First-principles data

Q: What does HSE06 on r²SCAN+rVV10 geometries give for Pca2₁ HfO2 with Al on 6.25% and Nb on 6.25% of the cation sites ((001) film, -2% biaxial strain, one Hf28Al2Nb2O64 SQS, lowest-barrier unconstrained switching path found, 32 f.u.) (remark: not checked against measurements; the path passes a structure below both polar states)?
A: The ferroelectric switching energy barrier is 34.3 meV per formula unit.

Task: estimate the DFT-r2SCAN result for an In atom (bonded to 5 O; 2.12 Å from the defect) at an O vacancy (charge +2; the missing O was bonded to 2 In and 1 Zn; nearest metals In at 2.1 Å, Zn at 2.2 Å, In at 2.3 Å, Zn at 2.6 Å and Zn at 3.2 Å) in amorphous In-Zn oxide (In:Zn = 1:2) (remark: not checked against measurements; a learned potential made the glass; without the cell's charged background, about 0.2 eV higher per unit of positive charge; with the core hole its sign may differ).
Answer: In 1s XPS binding energy shift (initial-state approximation) referenced to the mean of all In sites in the defect-free film 0.36 eV and In 1s binding energy shift in the initial-state approximation, relative to the same atom without the defect 0.38 eV

Q: What does harmonic transition-state theory on rev-vdW-DF2 give for the reaction Al(CH2CHCH2)(CH3)* → Al(CH2CHCH2)* + CH3* on Al-terminated Ni2Al3(10-11) (remark: this method missed its lab check on barriers; the barrier may be too low, as DFT didn't follow the whole path)?
A: The log10(k_f/s⁻¹) at 200 °C is 5.2, the log10(k_f/s⁻¹) at 300 °C is 6.4, the log10(k_f/s⁻¹) at 400 °C is 7.3 and the log10 of the reverse rate constant in s⁻¹ at 300 °C, per site at unit coverages is 4.4.

Q: What does DFT-HSE06 give for substitutional Sn on the Bi site (SnBi) in rhombohedral bismuth telluride (Δμ_i = 0 for all elements, relative to the elemental phases) (remark: not checked against measurements)?
A: The formation energy (E_F = E_g/2) is 0.14 eV, the lowest-formation-energy charge state at midgap is -1 e, the charge-state 0 formation energy (E_F at the VB maximum) is 0.36 eV and the charge-state -1 formation energy (E_F at the VB maximum) is 0.57 eV.